exposed (100) plane of delta-phase ZnCl2, reaction Zn* + PEt3(g) → Zn(PEt3)* at a top Zn atom (originally bonded to 4 Cl), 1.82 nm² slab cell; r2SCAN+rVV10 (remark: not checked against measurements); energy of reaction for ligand uptake -1.29 eV
aqueous conversion of [WO2(C7H4O3)(OH)2]²⁻ (distorted octahedral, singlet, ligand bound by 1 carboxyl O and 1 phenolic O) to [WO2(C7H5O3)(OH)3]²⁻ (octahedral, singlet, ligand bound by 1 carboxyl O, protonated at phenolic O), balanced by liquid water; ligand, in any protonation state: salicylate; r2SCAN-D4/SMD//B3LYP-D4 with no outer waters (remark: not checked against measurements); ΔG⦵ at 25 °C 21.5 kJ mol⁻¹
α-cristobalite SiO2(101) surface with 4.9 single silanol groups per nm², band of the Si-O stretch of OH bonded to Si (2 modes per cell) at the reacting site after the step Al-O-H* + Hf(NMe2)4 → Al-O-Hf(NMe2)3* + HNMe2 (earlier: AlMe3 monomer binds at O-H and loses Me as CH4, then H2O replaces the grafted group's Me with OH, releasing CH4 (twice)), 1.6 nm² per periodic cell; r2SCAN+rVV10 (remark: such values missed their lab check in r2SCAN+rVV10; the product may have lower forms); intensity-weighted band center in the harmonic approximation 973 cm^-1; harmonic band position after H → D exchange 969 cm^-1
amorphous gallium zinc oxide with an atomic Ga:Zn ratio of 2:1, O atom (neighbours Ga at 1.88 Å (which has 4 O), Ga at 1.91 Å (4 O), Zn at 1.93 Å (3 O); 2.98 Å from the defect) at an O vacancy (charge +2; the missing O was bonded to 2 Ga and 1 Zn; nearest metals Zn at 2.6 Å, Zn at 3.0 Å, Ga at 3.1 Å, Ga at 3.2 Å and Ga at 3.6 Å); LAK on r2SCAN geometries (remark: such values missed their lab check; a learned potential made the glass); ¹⁷O QCC (C_Q) 6.14 MHz; quadrupole asymmetry parameter η 0.30